Simulation summary

CuNb2Te4 (Pm) by r2SCAN+rVV10 → theoretical energy gap 0.00 eV